Task: estimate the HSE06 on r²SCAN geometries result for an H atom (neighbours Ga at 1.69 Å (which has 3 O), Zn at 1.83 Å (4 O); nearest O at 2.60 and 2.81 Å) at an O vacancy holding one H (charge 0; as H on metal; the missing O was bonded to 1 Ga and 2 Zn; nearest metals Ga at 1.7 Å, Zn at 2.0 Å, Zn at 2.1 Å, Ga at 2.9 Å and Zn at 3.3 Å) in amorphous Ga-Zn mixed oxide with a molar Ga-to-Zn ratio of 1:1 (remark: a learned potential made the glass; it may ionize in a larger cell; this form is never the stable one in HSE06).
Answer: local s spin magnetization inside the PAW sphere 0.026 electrons

Q: What does LAK on r²SCAN geometries give for an O atom (neighbours Ga at 1.86 Å (which has 3 O), Ga at 1.89 Å (4 O), Ga at 1.93 Å (4 O); 3.22 Å from the defect) at an O vacancy with one H 3.0 Å away (charge 0; as a hydroxyl; the missing O was bonded to 1 In and 2 Ga; the metals nearest to the vacant site are Ga at 1.4 Å, In at 1.7 Å, Ga at 1.7 Å, Ga at 3.3 Å and Ga at 3.4 Å) in amorphous In-Ga-Zn oxide (In:Ga:Zn = 1:4:1) (remark: a learned potential made the glass; it may ionize in a larger cell)?
A: The local s spin magnetization inside the PAW sphere is 0.012 electrons and the on-site p spin magnetisation within the PAW radius is 0.036 electrons.

Q: What does HSE06 on r²SCAN geometries give for a Ga atom (neighbours O at 1.84, 1.85, 1.86 and 1.91 Å; nearest metal In at 2.92 Å; 3.78 Å from the defect) at an O vacancy holding one H (charge 0; as H on metal; the missing O was bonded to 1 In and 2 Ga; nearest metals Ga at 2.0 Å, Ga at 2.3 Å, In at 2.4 Å, In at 2.7 Å and In at 3.5 Å) in amorphous In-Ga oxide (In:Ga = 1:1) (remark: a learned potential made the glass; this form is never the stable one in HSE06)?
A: The local s spin magnetization inside the PAW sphere is 0.004 electrons, the on-site p spin magnetisation within the PAW radius is 0.007 electrons and the d-orbital spin population in the atom's PAW sphere is 0.001 electrons.

Q: What does LAK on r²SCAN geometries give for a Zn atom (neighbours O at 1.91, 2.01 and 2.06 Å; H at 1.63 Å; nearest metal Zn at 2.78 Å; 1.63 Å from the defect) at an O vacancy holding one H (charge 0; as H on metal; the missing O was bonded to 1 In and 2 Zn; nearest metals Zn at 1.7 Å, Zn at 2.0 Å, In at 2.3 Å, Zn at 3.0 Å and Zn at 3.1 Å) in amorphous In-Ga-Zn oxide (In:Ga:Zn = 1:1:2) (remark: a learned potential made the glass; this form is never the stable one in HSE06)?
A: The local s spin magnetization inside the PAW sphere is 0.004 electrons, the on-site p spin magnetisation within the PAW radius is 0.005 electrons and the d-orbital spin population in the atom's PAW sphere is 0.000 electrons.

Task: estimate the r2SCAN meta-GGA result for an O atom (neighbours Ga at 1.82 Å (which has 4 O), Ga at 1.88 Å (4 O), In at 2.22 Å (4 O); 4.44 Å from the defect) at interstitial H (charge 0; as a hydroxyl; nearest metals Ga at 2.4 Å, Zn at 2.6 Å, In at 2.7 Å, Ga at 3.2 Å and Zn at 3.2 Å) in a-InGaZnO4 at a low density of 4.75 g/cm³ (remark: a learned potential made the glass; it may ionize in a larger cell).
Answer: local s spin magnetization inside the PAW sphere 0.008 electrons and on-site p spin magnetisation within the PAW radius 0.028 electrons

Q: What does r2SCAN meta-GGA give for a Ga atom (neighbours O at 1.81, 1.82, 1.84 and 1.92 Å; nearest metal Ga at 2.95 Å; 2.69 Å from the defect) at an O vacancy with two H 3.8 and 4.0 Å away (charge +1; as unbonded H and H on metal; the missing O was bonded to 3 Ga; the metals nearest to the vacant site are Ga at 1.7 Å, Ga at 2.1 Å, Ga at 2.5 Å, Ga at 3.0 Å and Ga at 3.4 Å) in amorphous Ga-Zn mixed oxide with a molar Ga-to-Zn ratio of 5:1 (remark: a learned potential made the glass; this form is never the stable one in HSE06)?
A: The local s spin magnetization inside the PAW sphere is -0.002 electrons, the on-site p spin magnetisation within the PAW radius is -0.003 electrons and the d-orbital spin population in the atom's PAW sphere is -0.001 electrons.

Task: estimate the HSE06 on r²SCAN geometries result for an In atom (neighbours O at 2.06, 2.25, 2.27, 2.43 and 2.48 Å; H at 2.16 Å; nearest metal Ga at 2.99 Å; 1.9 Å from the defect) with the most spin in its sphere at an O vacancy with one H 2.7 Å away (charge 0; as H on metal; the missing O was bonded to 2 In and 2 Ga; the metals nearest to the vacant site are In at 1.9 Å, Ga at 2.1 Å, In at 2.2 Å, Ga at 2.5 Å and Ga at 3.6 Å) in amorphous In-Ga mixed oxide with a molar In-to-Ga ratio of 2:1 (remark: a learned potential made the glass; this form is never the stable one in HSE06).
Answer: local s spin magnetization inside the PAW sphere 0.116 electrons, on-site p spin magnetisation within the PAW radius 0.061 electrons and d-orbital spin population in the atom's PAW sphere 0.007 electrons

Q: What does HSE06 on r²SCAN geometries give for a Zn atom (neighbours O at 1.90, 2.02 and 2.27 Å; H at 1.62 Å; nearest metal Ga at 2.82 Å; 1.62 Å from the defect) at an O vacancy with one H 2.4 Å away (charge 0; as H on metal; the missing O was bonded to 1 Ga and 2 Zn; the metals nearest to the vacant site are Zn at 1.6 Å, Ga at 1.8 Å, Ga at 2.7 Å, Zn at 2.9 Å and Zn at 3.4 Å) in In-Ga-Zn oxide (amorphous, 1:3:6 metal atomic ratio) (remark: a learned potential made the glass; this form is never the stable one in HSE06)?
A: The local s spin magnetization inside the PAW sphere is 0.004 electrons, the on-site p spin magnetisation within the PAW radius is 0.003 electrons and the d-orbital spin population in the atom's PAW sphere is 0.002 electrons.

Task: estimate the r2SCAN meta-GGA result for an In atom (neighbours O at 2.10, 2.10, 2.13 and 2.17 Å; nearest metal In at 3.25 Å; 2.25 Å from the defect) with the most spin in its sphere at an O vacancy holding one H (charge 0; as H on metal; the missing O was bonded to 2 In and 2 Ga; nearest metals Ga at 2.0 Å, In at 2.1 Å, Ga at 2.2 Å, In at 2.2 Å and Zn at 3.4 Å) in In-Ga-Zn oxide (amorphous, 2:3:1 metal atomic ratio) (remark: a learned potential made the glass; it may ionize in a larger cell; this form is never the stable one in HSE06).
Answer: local s spin magnetization inside the PAW sphere 0.119 electrons, on-site p spin magnetisation within the PAW radius 0.067 electrons and d-orbital spin population in the atom's PAW sphere 0.005 electrons

Q: What does HSE06 on r²SCAN geometries give for a Ga atom (neighbours O at 1.81, 1.82, 1.88 and 1.90 Å; nearest metal Zn at 2.83 Å; 3.18 Å from the defect) at an O vacancy (charge +1; the missing O was bonded to 1 Ga and 3 Zn; nearest metals Ga at 1.7 Å, Zn at 2.0 Å, Zn at 2.6 Å, Zn at 2.8 Å and Ga at 3.2 Å) in amorphous Ga-Zn oxide (Ga:Zn = 1:5) (remark: a learned potential made the glass; this form is never the stable one in HSE06)?
A: The local s spin magnetization inside the PAW sphere is -0.001 electrons, the on-site p spin magnetisation within the PAW radius is -0.002 electrons and the d-orbital spin population in the atom's PAW sphere is 0.001 electrons.

Task: estimate the LAK on r²SCAN geometries result for an O atom (neighbours Ga at 1.92 Å (which has 4 O), In at 2.23 Å (4 O), In at 2.23 Å (6 O); 3.18 Å from the defect) at an O vacancy with one H 3.8 Å away (charge 0; as H on metal; the missing O was bonded to 1 In and 2 Ga; the metals nearest to the vacant site are In at 1.5 Å, Ga at 1.8 Å, Zn at 2.3 Å, Ga at 2.8 Å and Zn at 3.7 Å) in amorphous In-Ga-Zn oxide (In:Ga:Zn = 1:2:1) (remark: a learned potential made the glass; this form is never the stable one in HSE06).
Answer: local s spin magnetization inside the PAW sphere 0.005 electrons and on-site p spin magnetisation within the PAW radius 0.086 electrons

Q: What does LAK on r²SCAN geometries give for an H atom (neighbours In at 2.02 Å (which has 5 O), Zn at 2.02 Å (3 O), In at 2.09 Å (4 O); nearest O at 2.43 and 2.54 Å) at an O vacancy with one H 2.0 Å away (charge 0; as H on metal; the missing O was bonded to 2 In and 2 Zn; the metals nearest to the vacant site are In at 2.1 Å, In at 2.2 Å, Zn at 2.2 Å, Zn at 2.4 Å and Zn at 3.4 Å) in In-Ga-Zn oxide (amorphous, 2:1:1 metal atomic ratio) (remark: a learned potential made the glass; it may ionize in a larger cell; this form is never the stable one in HSE06)?
A: The local s spin magnetization inside the PAW sphere is 0.015 electrons.